1. Sr3Pt4Sb4 (space group Immm): r2SCAN+rVV10 5d-projected electron count per Pt site in the occupied bands 9.2, Pt 5d-band center vs. EF (occupied states) -3.38 eV, 5s-projected electron count per Sb site in the occupied bands 1.7, Sb 5s-band center vs. EF (occupied states) -9.81 eV, 5p-projected electron count per Sb site in the occupied bands 3.8, Sb 5p-band center vs. EF (occupied states) -3.52 eV
2. CaPd6Al12 (space group R-3m): r²SCAN mean Bader charge on calcium atoms 1.39 e, mean Bader charge on palladium atoms -2.88 e, mean Bader charge on aluminum atoms 1.32 e
3. Sr8AsP3I4 (space group R-3m): r2SCAN+rVV10 energy above the convex hull 1 meV atom⁻¹, crystal binding energy relative to isolated atoms 3.88 eV atom⁻¹, density ρ 4.15 g/cm3, ΔHf (incl. SOC) -1.680 eV atom⁻¹
4. SrCa2MgF8 (space group P2/m): r²SCAN 2p-projected electron count per F site in the occupied bands 5.8, VBM-referenced center of mass of the occupied F 2p partial DOS -1.35 eV
5. YCuAsO (space group P4/nmm): r²SCAN Im ε_inter at ħω = 0.5 eV 17, Im ε_inter at ħω = 0.75 eV 12, Im ε_inter at ħω = 1 eV 11, Im ε_inter at ħω = 1.25 eV 2.4, Im ε_inter at ħω = 1.5 eV 1.0, Im ε_inter at ħω = 2 eV 1.3
6. HgU2I6 (space group P-31m): r2SCAN+rVV10 shifted to the HSE06 gap RI (long-wavelength limit) 2.05, clamped-ion dielectric permittivity ε(∞) 4.20, RI at 589 nm 2.20, long-wavelength refractive-index anisotropy 0.027, refractive-index anisotropy at 589 nm 0.080, direct absorption onset at α = 1 μm⁻¹ 2.44 eV
7. ScAg3Au (space group Cm): r²SCAN real dielectric function ε1(633 nm) -5.6, ε2 at 633 nm 21
8. CeVI6 (space group P-31m): r2SCAN+U+rVV10 cell volume per atom 40.3 Å3/atom
9. Mo3Zn2N (space group P4_132): r²SCAN 4d-projected electron count per Mo site in the occupied bands 5.3, Mo 4d-band center vs. EF (occupied states) -3.12 eV, 3d-projected electron count per Zn site in the occupied bands 9.9, Zn 3d-band center vs. EF (occupied states) -7.84 eV, 2p-projected electron count per N site in the occupied bands 4.0, N 2p-band center vs. EF (occupied states) -6.67 eV
10. Na3Ce2InS6 (space group C2/m): r²SCAN electron effective mass me* at 3° from a 0.52 m0, electron effective mass along b 0.60 m0, electron effective mass me* at 3° from the (001) normal 2.9 m0
11. La5Mg4Zn4 (space group I4/m): r²SCAN Im ε_inter at ħω = 0.5 eV 90, Im ε_inter at ħω = 0.75 eV 62, Im ε_inter at ħω = 1 eV 44, Im ε_inter at ħω = 1.25 eV 36, Im ε_inter at ħω = 1.5 eV 26, Im ε_inter at ħω = 2 eV 20
12. IrZn2 (space group Pnma): r²SCAN cell volume per atom 13.7 Å3/atom
13. GaI2Cl (space group P-1): r2SCAN+rVV10 shifted to the HSE06 gap n(589 nm) at 37° from the a axis 1.96, n(589 nm) at 55° from the a axis 2.02, real part of the refractive index at 589 nm with the electric field 27° off the b axis 2.19
14. Y2ScSe3 (space group Immm): r²SCAN Fermi-level density of states 0.53 per eV per atom
15. KScS4 (space group P4/nbm): HSE calculated band-gap energy 1.57 eV
16. Ba2AgAu3Bi4 (space group P-4m2): r2SCAN+rVV10 6s-projected electron count per Bi site in the occupied bands 1.9, Bi 6s-band center vs. EF (occupied states) -11.13 eV, 6p-projected electron count per Bi site in the occupied bands 3.9, Bi 6p-band center vs. EF (occupied states) -2.95 eV